Simulation summary

ωB97M-V//ωB97X-D3(BJ) gives the gas-phase dissociation MnCp⁺ → Mn + Cp⁺ (remark: not checked against measurements; unsure, as CCSD(T) disagrees) an energy change on dissociation at 0 K of 3.90 eV. ωB97M-V//ωB97X-D3(BJ) gives loss of OH⁺ from gaseous HfF2(OH)2⁺ to leave neutral HfF2(OH) (remark: not checked against measurements) an energy change on dissociation at 0 K of 7.30 eV.